Calculated properties

According to rev-vdW-DF2, HCN(ads) → CH(ads) + N(ads) on Al-terminated RuAl(100) has a breaking C-N bond distance at the TS of 2.03 Å, a transition-state imaginary-mode wavenumber with immobile slab atoms, sign dropped of 443 cm-1, a Q_ads^TS (Bader, net) of -2.91 e and an E_ZPE(TS) − E_ZPE(IS) of -0.09 eV.